Simulation summary

Task: estimate the transition-state theory on RPBE//r²SCAN+rVV10 result for the reaction BCl2* → BCl* + Cl* (decomposition of an adsorbed fragment; the group's Cl moves to a surface Si atom that is two bonds from its site, and its B atom bonds to a surface Ge atom that is two bonds from its site) at the two atoms of one dimer (Si-BCl2 and Si-Cl) on otherwise clean Si0.5Ge0.5(001)-(2×1) strained to the Si lattice constant (−2.0%) (cell cross-section 2.36 nm² parallel to the surface) (remark: r2SCAN+rVV10 missed its lab check on barriers; a state with two lone dangling bonds may have a lower, spin-polarized form; one random arrangement of the alloy).
Answer: log10[k(400 °C)/s⁻¹], starting from the first state of the path 7.1, log10[k(600 °C)/s⁻¹], starting from the first state of the path 8.4, log10[k(800 °C)/s⁻¹], starting from the first state of the path 9.2 and log10[k(1000 °C)/s⁻¹], starting from the first state of the path 9.8

Task: estimate the transition-state theory on HSE06-D3(BJ)//r²SCAN+rVV10 result for the reaction O-H* + O-HfI3* → (O)2HfI2* + HI (later ligand exchange; following O-H* + HfI4 → O-HfI3* + HI; the grafted Hf is bonded to one O and one OH of the surface) on a-SiO2 surface, OH coverage 4.1 nm⁻² (cell cross-section 1.45 nm² parallel to the surface) (remark: r2SCAN+rVV10 missed its lab check on barriers; one patch of a glass that a learned potential made; the products lie above the transition state).
Answer: log10 of the rate constant in s⁻¹ at 100 °C 7.2, log10 of the rate constant in s⁻¹ at 200 °C 8.5, log10 of the rate constant in s⁻¹ at 300 °C 9.3 and log10 of the rate constant in s⁻¹ at 400 °C 9.9

Q: What does transition-state theory on rev-vdW-DF2//r²SCAN+rVV10 give for the reaction F* + H* → HF (ligand's removal by adsorbed hydrogen; following HF → F* + H*) on bare Mo(110) (1.12 nm² cell) (remark: not checked against measurements; the products lie above the transition state)?
A: The log10 of the rate constant in s⁻¹ at 100 °C is -9.8, the log10 of the rate constant in s⁻¹ at 200 °C is -4.8, the log10 of the rate constant in s⁻¹ at 300 °C is -1.5 and the log10 of the rate constant in s⁻¹ at 400 °C is 0.8.

Task: estimate the transition-state theory on rev-vdW-DF2//r²SCAN+rVV10 result for the reaction Si-H* + TaCl5 → Si-TaCl4* + HCl (ligand exchange on a hydrogen-ended surface) on H-terminated Si(100)-(2×1) with one H per dimer atom (calculated in a cell of 1.18 square nanometers) (remark: not checked against measurements).
Answer: common logarithm of the rate coefficient in s⁻¹ for reaction from the adsorbed state at T = 300 °C 2.0 and common logarithm of the rate coefficient in s⁻¹ for reaction from the adsorbed state at T = 400 °C 3.7

Task: estimate the transition-state theory on r²SCAN+rVV10 result for the reaction O-Hf(C5H5)(NMe2)2* + H2O → O-Hf(C5H5)(NMe2)(OH)* + HNMe2 (co-reactant's ligand exchange; following O-H* + HfCp(NMe2)3 → O-Hf(C5H5)(NMe2)2* + HNMe2; the grafted Hf is bonded to two O and one OH of the surface) on monoclinic HfO2(001) with a bridging hydroxyl coverage of 7.6 OH/nm² (cell cross-section 1.06 nm² parallel to the surface) (remark: this method missed its lab check on barriers; a higher saddle may lie on the way; the barrier may be largely the molecule's release from another site).
Answer: log10 of the rate coefficient in s⁻¹ for crossing the barrier out of the adsorbed state at 400 °C 6.2

Q: What does transition-state theory on r²SCAN+rVV10 give for the ligand transfer F* + HCOOH → HCOO* + HF, which hands HCOO to a top Al atom (originally bonded to 5 F) on α-AlF3(01-12), five-coordinated site (simulation cell with a 1.92 nm² cross-section parallel to the surface) (remark: this method missed its lab check on barriers; a lower path may exist)?
A: The log10 of the unimolecular rate constant in s⁻¹ at 150 °C, adsorbed state to transition state is -7.5, the log10 of the unimolecular rate constant in s⁻¹ at 250 °C, adsorbed state to transition state is -3.7 and the log10 of the unimolecular rate constant in s⁻¹ at 350 °C, adsorbed state to transition state is -1.1.

Q: What does transition-state theory on HSE06-D3(BJ)//r²SCAN+rVV10 give for the reaction SiH4(g) → SiH3* + H* (dissociative adsorption; SiH3 goes to the Ge atom and H to the Si atom) at the two atoms of one dimer (bare Si and bare Ge) on adsorbate-free Si0.75Ge0.25(001)-(2×1) with its in-plane lattice constrained to that of Si (−1.0%) (cell cross-section 2.36 nm² parallel to the surface) (remark: r2SCAN+rVV10 missed its lab check on barriers; one random arrangement of the alloy)?
A: The log10 of the rate coefficient in s⁻¹ for crossing the barrier out of the adsorbed state at 800 °C is 10.2 and the log10 of the rate coefficient in s⁻¹ for crossing the barrier out of the adsorbed state at 1000 °C is 10.6.

Task: estimate the transition-state theory on rev-vdW-DF2//r²SCAN+rVV10 result for the reaction GeH2* → Ge* + H2(g) (elimination from an adsorbed fragment; the group's H leaves with one of its own H atoms) bridging neighbouring atoms of two dimers in one row (Ge and Ge) on otherwise clean Ge(001)-(2×1) surface (cell cross-section 2.56 nm² parallel to the surface) (remark: not checked against measurements; a higher saddle may lie on the way; other bonds change too; the surface rearranged as it relaxed).
Answer: log10 of the rate constant in s⁻¹ at 300 °C 3.6, log10 of the rate constant in s⁻¹ at 400 °C 5.1 and log10 of the rate constant in s⁻¹ at 500 °C 6.1

Task: estimate the transition-state theory on r²SCAN+rVV10 result for the reaction Al (adatom) + Ge (top layer) → Al (top layer) + Ge (adatom) (an adatom's exchange into the top layer) on clean Si(001)-(2×1) surface with Ge as the topmost atomic layer (cell cross-section 2.36 nm² parallel to the surface) (remark: not checked against measurements).
Answer: log10 of the rate constant in s⁻¹ at 400 °C 8.1, log10 of the rate constant in s⁻¹ at 600 °C 9.2, log10 of the rate constant in s⁻¹ at 800 °C 9.9 and log10 of the rate constant in s⁻¹ at 1000 °C 10.4

Task: estimate the transition-state theory on HSE06-D3(BJ)//r²SCAN+rVV10 result for the reaction (O)2GaEt* + H2O → (O)2Ga(OH)* + C2H6 (co-reactant's ligand exchange; following O-H* + GaEt3 → O-GaEt2* + C2H6 and then O-H* + O-GaEt2* → (O)2GaEt* + C2H6; the grafted Ga is bonded to two O and two OH of the surface) on hydroxylated beta-Ga2O3 (010) surface with 5.8 terminal and 5.8 bridging OH groups per square nanometre (cell cross-section 1.37 nm² parallel to the surface) (remark: r2SCAN+rVV10 missed its lab check on barriers; a higher saddle may lie on the way; the barrier may be largely the molecule's release from another site).
Answer: log10 of the rate coefficient in s⁻¹ for crossing the barrier out of the adsorbed state at 400 °C 2.6

Task: estimate the transition-state theory on HSE06-D3(BJ)//r²SCAN+rVV10 result for the reaction C2H5* → H* + C2H4(g) (β-hydride elimination; the group's β H atom goes to a surface As atom that is bonded to its site) at two bonded surface atoms (Ga-C2H5 and bare As) on otherwise clean GaAs(110) (1.35 nm² cell) (remark: not checked against measurements).
Answer: log10 of the rate constant in s⁻¹ at 400 °C 2.3, log10 of the rate constant in s⁻¹ at 550 °C 4.2 and log10 of the rate constant in s⁻¹ at 700 °C 5.5

Task: estimate the transition-state theory on HSE06-D3(BJ)//r²SCAN+rVV10 result for the etch step (*N)2(*NH)Si(OCH3) + HF(g) + H2O(g) → (*N)2SiF(OCH3)···*NH2 + H2O(g) (HF adding across the Si-N back bond (to *NH), with H2O as the proton's relay) on β-Si3N4(0001) with surface group densities of 6.0 nm⁻² for NH2 and 6.0 nm⁻² for NH (computational cell spanning 1.50 nm² in the surface plane) (remark: r2SCAN+rVV10 missed its lab check on barriers; the products lie above the transition state).
Answer: common logarithm of the rate coefficient in s⁻¹ for crossing the barrier from the adsorbed state at 25 °C -9.1, common logarithm of the rate coefficient in s⁻¹ for crossing the barrier from the adsorbed state at 250 °C -0.1 and common logarithm of the rate coefficient in s⁻¹ for crossing the barrier from the adsorbed state at 600 °C 4.8

Task: estimate the transition-state theory on HSE06-D3(BJ)//r²SCAN+rVV10 result for the reaction MoO2Cl2 → MoO2Cl* + Cl* (dissociative adsorption) on clean w-ZnO(10-10) (cell cross-section 1.34 nm² parallel to the surface) (remark: r2SCAN+rVV10 missed its lab check on barriers; a lower path may exist).
Answer: log10 of the rate coefficient in s⁻¹ for crossing the barrier out of the adsorbed state at 100 °C 8.0, log10 of the rate coefficient in s⁻¹ for crossing the barrier out of the adsorbed state at 200 °C 8.8, log10 of the rate coefficient in s⁻¹ for crossing the barrier out of the adsorbed state at 300 °C 9.3 and log10 of the rate coefficient in s⁻¹ for crossing the barrier out of the adsorbed state at 400 °C 9.7

Task: estimate the transition-state theory on RPBE//r²SCAN+rVV10 result for the reaction O-H* + AlMe2(OiPr) → O-AlMe(OiPr)* + CH4 (first ligand exchange) on hydroxylated hexagonal La2O3(0001), with 10.0 OH per nm² (1.20 nm² cell) (remark: r2SCAN+rVV10 missed its lab check on barriers; a higher saddle may lie on the way).
Answer: log10 of the rate coefficient in s⁻¹ for crossing the barrier out of the adsorbed state at 100 °C 2.7, log10 of the rate coefficient in s⁻¹ for crossing the barrier out of the adsorbed state at 200 °C 4.8, log10 of the rate coefficient in s⁻¹ for crossing the barrier out of the adsorbed state at 300 °C 6.1 and log10 of the rate coefficient in s⁻¹ for crossing the barrier out of the adsorbed state at 400 °C 7.0

Task: estimate the transition-state theory on r²SCAN+rVV10 result for the reaction Al (second layer) + Si (top layer) → Al (top layer) + Si (second layer) (direct exchange between the top two layers; the two bonded atoms swap places directly, with no adatom or vacancy to help) on biaxially strained (+3.0%) clean Si(001)-(2×1) (cell cross-section 2.51 nm² parallel to the surface) (remark: not checked against measurements; a bare dimer is flat rather than buckled in some state; its electronic state is in doubt; on this stretched face a flat dimer may be lower).
Answer: log10(k/s⁻¹) from an intermediate at 400 °C -0.2, log10(k/s⁻¹) from an intermediate at 600 °C 2.9, log10(k/s⁻¹) from an intermediate at 800 °C 4.9 and log10(k/s⁻¹) from an intermediate at 1000 °C 6.3

Task: estimate the transition-state theory on ωB97M-V//r²SCAN+rVV10 result for the reaction SiH3* → SiH2* + H* (decomposition of an adsorbed fragment; the group's H moves to a surface C atom that is two bonds from its site) at two neighbouring atoms of a step's edge (C-SiH3 and bare C) on otherwise H-covered 4H-SiC(0001) with bilayer steps (2.62 nm² cell) (remark: r2SCAN+rVV10 missed its lab check on barriers).
Answer: log10 of the rate constant in s⁻¹ at 1100 °C 10.1, log10 of the rate constant in s⁻¹ at 1350 °C 10.6 and log10 of the rate constant in s⁻¹ at 1600 °C 10.9